Simulation summary

compound	system	functional	remark	shortest bond length between an Al atom of the adsorbate and an Ru atom of the surface [angstrom]
AlCl3 on clean Ru(0001)	undissociated, 0.99 molecules/nm²	vdW-DF2	at best metastable, as a reacted form is lower in r2SCAN+rVV10	2.55